Simulation summary

Calculations on Zr₈C₄O₃ [C2/m] with DFT-r2SCAN yield a C46 of -0.4 GPa.
With DFT-r2SCAN, we obtain for LaIn(PO₄)₂ [P3̄] a C15 of -5.1 GPa.
Calculations on FeSi-type ZrSb with DFT-r2SCAN yield a C11 of 214 GPa, a C12 of 57.9 GPa and a C44 of 50.5 GPa.
Calculations on Sr₂Cu₂AsP [P6̄m2] with DFT-r2SCAN yield a C11 of 156 GPa, a C12 of 36.9 GPa, a C13 of 33.9 GPa, a C33 of 102 GPa and a C44 of 41.3 GPa.
With r²SCAN+rVV10, we obtain for K₂PdSe₂ [Immm] a C11 of 94.9 GPa, a C12 of 26.6 GPa, a C13 of 14.2 GPa, a C22 of 56.0 GPa, a C23 of 16.2 GPa and a C33 of 54.7 GPa.
With r²SCAN+rVV10, we obtain for barium hexaselenodiphosphate(IV) [P2₁/c] a C11 of 47.8 GPa, a C12 of 20.2 GPa, a C13 of 25.2 GPa, a C22 of 30.8 GPa, a C23 of 24.6 GPa and a C33 of 48.6 GPa.
With DFT-r2SCAN, we obtain for LaY₂Sn [Cmcm] a C11 of 65.1 GPa, a C12 of 33.8 GPa, a C13 of 37.6 GPa, a C22 of 99.4 GPa, a C23 of 33.6 GPa and a C33 of 70.0 GPa.
Calculations on K₃LiZn₂H₈ [P3̄m1] with DFT-r2SCAN yield a C11 of 46.3 GPa, a C12 of 16.1 GPa, a C13 of 5.9 GPa, a C33 of 52.9 GPa, a C44 of 12.1 GPa and a C14 of 0.9 GPa.
Calculations on fangite (Tl₃AsS₄) with r²SCAN+rVV10 yield a C11 of 34.1 GPa, a C12 of 17.3 GPa, a C13 of 15.5 GPa, a C22 of 32.0 GPa, a C23 of 17.0 GPa and a C33 of 38.9 GPa.
Calculations on SrCr10O15 [Cmce] with r²SCAN+U yield a C44 of 106 GPa, a C55 of 84.4 GPa and a C66 of 78.4 GPa.
Calculations on ZrRuRhGa [F4̄3m] with DFT-r2SCAN yield a C11 of 337 GPa, a C12 of 141 GPa and a C44 of 98.3 GPa.
Calculations on C₁₂H₁₂BiI₃N₂ [P1̄] with r²SCAN+rVV10 yield a C44 of 2.1 GPa, a C55 of 3.1 GPa, a C66 of 22.2 GPa, a C14 of 1.8 GPa, a C15 of -0.3 GPa and a C16 of 20.0 GPa.